Computed values

When hexagonal HoAl3C3 in P6_3/mmc is calculated with r2SCAN, the electron mass m* in the basal (ab) plane is 0.25 mₑ and the electron effective mass along the c axis is 0.59 mₑ.
When perovskite YGaO3 is calculated with r2SCAN, the electron effective mass along a is 0.42 mₑ, the electron effective mass along the c axis is 0.50 mₑ and the me* along b is 0.53 mₑ.
We ran r2SCAN+rVV10 on MgHgTe2 in Pmn21 and found that its electron effective mass along a is 0.10 mₑ, its me* along b is 0.13 mₑ and its electron effective mass along the c axis is 0.14 mₑ.
We ran r2SCAN+U on triclinic FeGe(BO3)2 in P-1 and found that its conduction-band effective mass at 19° from the a axis is 3.6 mₑ, its electron effective mass at 19° from the normal to the ac plane is 8.0 mₑ and its electron effective mass at 21° from the normal to the ab plane is 9.1 mₑ.
We ran r2SCAN+rVV10 on tetragonal CsLi2SbS4 in I-42m and found that its electron mass m* in the basal (ab) plane is 0.84 mₑ and its electron effective mass along the c axis is 0.66 mₑ.
When rhombohedral Bi2MnTiO6 in R3 is calculated with r2SCAN+U, the electron mass m* in the basal (ab) plane is 1.6 mₑ and the electron effective mass along the c axis is 1.1 mₑ.
We ran r2SCAN+rVV10 on triclinic C27H33N3O5 in P1 and found that its me* at 5° from b is 1.2 mₑ and its conduction-band effective mass at 12° from the a axis is 17 mₑ.
When triclinic Zr2ON2 in P1 is calculated with r2SCAN, the effective electron mass at 6° to the [110] direction is 0.64 mₑ, the electron effective mass at 10° from the normal to the ab plane is 0.74 mₑ and the effective electron mass at 11° to the [1−10] direction is 0.82 mₑ.